r²SCAN run on monoclinic hafnium(IV) oxide, oxygen vacancy defect paired with a substitutional carbon impurity at the oxygen site (Vac_{O}–C_{O}), first O site 4-coordinate by Hf, mean 2.20 Å, second O site 3-coordinate by Hf, mean 2.08 Å, spin-only moments 1 μB (charge -1) and 0 μB (charge -2), charge -2 in a higher-lying local minimum (remark: such values missed their lab check) finished: structural relaxation energy of the q = -1 state from the atomic positions of the q = -2 state = 0.92 eV, Huang-Rhys parameter for charge state -1, from the relaxed geometry of charge state -2 = 31, energy of the effective phonon mode at charge -1, 1D configuration coordinate for the -1/-2 transition = 23 meV, structural relaxation energy of the q = -2 state from the atomic positions of the q = -1 state = 0.81 eV, Huang-Rhys parameter for charge state -2, from the relaxed geometry of charge state -1 = 28, energy of the effective phonon mode at charge -2, 1D configuration coordinate for the -1/-2 transition = 22 meV
r²SCAN run on intermetallic Al3Hf (I4/mmm), self-supporting film (orientation (001), thickness 0.66 nm), D0₂₂ structure, 3 atomic layers, Al-terminated on both faces finished: optimized spacing between layers 1 and 2, counted from the top surface = 2.104 Å, optimized spacing between layers 2 and 3, counted from the top surface = 2.104 Å
r2SCAN on HSE06 geometries run on wurtzite gallium mononitride (P6_3mc), gallium vacancy defect paired with a substitutional indium impurity at the gallium site (Vac_{Ga}–In_{Ga}), charge 0, spin 3/2, about Cs symmetry, nucleus: Ga with 4 N at 1.93 to 1.94 Å, 1.94 Å from the atom with the most spin (remark: the isotropic part lacks core polarization; in a test radical the isotropic part was over 25% off the all-electron value) finished: Fermi contact term for ⁶⁹Ga = -33.3 MHz, ⁶⁹Ga anisotropic hyperfine parameter b (A∥ = a + 2b) = 1.03 MHz
HSE run on wurtzite aluminium nitride, substitutional antimony impurity at the nitrogen site (Sb_{N}), charge +3, spin 3/2, about C3v symmetry, nucleus: Al with 4 N at 1.85 to 1.91 Å, 4.93 Å from the atom with the most spin, mean of 6 alike (remark: the ground state is unsure; the isotropic part lacks core polarization) finished: isotropic component of the aluminum-27 hyperfine interaction = 2.01 MHz, b(²⁷Al) = (A_∥ − A_iso)/2 = 0.69 MHz